Simulation summary

Zr10Sn3Bi3 (#189)
functional: r²SCAN+rVV10
theoretical band gap: 0.0 eV

CaSeO4 (I41/a)
functional: DD-RSH-CAM with spin-orbit coupling
theoretical band gap: 8.4 eV